Calculated properties

According to r2SCAN, Rh4SiB (space group No. 15) has a ΔHf of -0.5 eV per atom.

At the r2SCAN level, Y3Mg7Ir4 (space group No. 12) shows a nearest-neighbour Mg–Ir distance of 2.61 Å and a nearest-neighbour Y–Ir distance of 2.90 Å.

At the r2SCAN level, ZnSn2F6 (space group No. 14) shows an electron effective mass along the b axis of 0.98 m_e, an electron effective mass me* at 18° from a of 1.2 m_e and an effective mass of electrons at an angle of 18° to the normal of the ab plane of 2.3 m_e.

At the r2SCAN level, Ca3Ni6PdB2 (space group R-3m) shows a calcium 3d density of states at the Fermi energy per eV per calcium atom of 0.13, a nickel 3d density of states at the Fermi energy per eV per nickel atom of 0.16, a palladium 4d density of states at the Fermi energy per eV per palladium atom of 0.089 and a boron 2p density of states at the Fermi energy per eV per boron atom of 0.18.

At the r2SCAN level, Ba2BiScO6 (space group No. 225) shows a bulk elastic modulus of 138 GPa.

At the r2SCAN level, La5Ag4 (space group No. 12) shows a C11 of 52.0 GPa, a C12 of 37.1 GPa, a C13 of 42.8 GPa, a C22 of 57.6 GPa, a C23 of 36.9 GPa and a C33 of 57.0 GPa.

At the r2SCAN level, TaNi8 (space group I4/mmm) shows a logarithmic volume derivative of the magnetic moment of 2.24 and a bulk modulus of 227 GPa.

At the r2SCAN level, LuGe2 (space group No. 63) shows a C44 of 62.1 GPa, a C55 of 81.0 GPa and a C66 of 58.9 GPa.

At the r2SCAN+rVV10 level, BaSc2Te4 (space group No. 62) shows an average Bader charge of Ba of 1.39 e, an average Bader charge of Sc of 1.71 e and an average Bader charge of Te of -1.20 e.

According to r2SCAN+rVV10, K2HgBr2Cl2 (space group No. 55) has a ΔHf of -1.5 eV per atom.

According to r2SCAN, BaZn12 (space group No. 139) has a shortest Zn–Zn distance of 2.57 Å and a nearest-neighbour Ba–Zn distance of 3.29 Å.

At the r2SCAN+rVV10 level, C18H14Te (space group No. 15) shows a Te 5p orbital occupancy per atom of 3.6 and a DOS-weighted average of E − E_VBM over occupied Te 5p states of -3.26 eV.

At the r2SCAN level, ScTaNb4 (space group No. 2) shows an average Bader charge of Sc of 1.28 e, an average Bader charge of Ta of -0.27 e and an average Bader charge of Nb of -0.25 e.

According to r2SCAN+rVV10, AgMnSnTe3 (space group P21/m) has an atomic volume of 27 Å³ per atom.

At the r2SCAN level, Sr2(OH)2ICl (space group No. 156) shows a Cl 3p orbital occupancy per atom of 5.8 and a DOS-weighted average of E − E_VBM over occupied Cl 3p states of -2.89 eV.

According to r2SCAN+SOC, L12 CoNi3 has a m_orb(Co) for M ∥ a of 0.095 μ_B and a m_orb(Ni) for M ∥ a of 0.048 μ_B.